Simulation summary

Ga1 Hf1 Mg1 Zn1 (space group Pmmm, #47)
functional: DFT (r2SCAN)
average interband ε₂ between 800 and 2500 nm: 22

Nb1 Ni1 Pd1 Te3 (space group P2_1/m, #11)
functional: r2SCAN+rVV10
average interband ε₂ between 800 and 2500 nm: 14